HfN (hafnium mononitride) [P6₃/mmc], along: 0 0 1 / r2SCAN / ideal tensile strength along the c axis 101.6 GPa / ε at σ_max in tension 36 %